## low-density amorphous InGaZnO4 (5.24 g/cm³), O atom (bonded to 2 Ga and 1 Zn; 2.96 Å from the defect) at an O vacancy holding two H (charge +2; as one H on metal and a hydroxyl; the missing O was bonded to 2 Ga and 2 Zn; nearest metals Ga at 1.8 Å, Ga at 1.9 Å, Zn at 2.6 Å, Zn at 3.4 Å and Zn at 3.6 Å)
LAK on r²SCAN geometries results
remark: such values missed their lab check; a learned potential made the glass; includes a lasting rearrangement of the glass
quadrupole coupling C_Q of ¹⁷O: 4.83 MHz